* initially bare monoclinic HfO2(-111), then modified (O replaced by 2 Cl: 0.8 per nm²), recoil ejection of HfCl2 from the surface, kick along the outward normal to the group HfCl2 as a whole with ligands that it shared with its neighbours, which has 5 Hf-O and 3 Cl-Hf bonds to the surface and whose Hf lies 1.77 Å below the highest atom, 1.31 nm² cell at 0 K: r²SCAN molecular dynamics (remark: not checked against measurements; may be off, as the trajectory didn't conserve energy well; the threshold for a recoil of one of its atoms alone could be quite different) threshold recoil energy (at which the Hf leaves as HfCl2O) 16.7 eV
* H-terminated Si(100)-(2×1) (one H per dimer atom) after addition of 2.5 HF per nm², recoil ejection of F from the surface, momentum imparted along the outward normal to the topmost atom, F, held to the surface by 1 F-Si bond, 1.18 nm² surface cell at 0 K: r²SCAN molecular dynamics (remark: this method missed its lab check on differences between elements' cohesive energies; may be off, as the trajectory didn't conserve energy well) threshold recoil energy (at which the F leaves as F3Si) 4.98 eV